Computed values

P-type transport in Zn3TeS2 (Cc) was studied in HSE06 with spin–orbit coupling, where its thermopower at 300 K for a doping level of 1e+18 cm⁻³ equals 466 μV/K, its thermopower at 300 K for a doping level of 1e+19 cm⁻³ equals 275 μV/K, its thermopower at 300 K for a doping level of 1e+20 cm⁻³ equals 128 μV/K and its thermopower at 300 K for a doping level of 1e+21 cm⁻³ equals 45 μV/K.
N-type carriers in ordered GeSe0.5S0.5 (Pmc21) was studied in HSE06 with spin–orbit coupling, where its thermopower at 300 K for a doping level of 1e+18 cm⁻³ equals -570 μV/K, its thermopower at 300 K for a doping level of 1e+19 cm⁻³ equals -374 μV/K, its thermopower at 300 K for a doping level of 1e+20 cm⁻³ equals -189 μV/K and its thermopower at 300 K for a doping level of 1e+21 cm⁻³ equals -50 μV/K.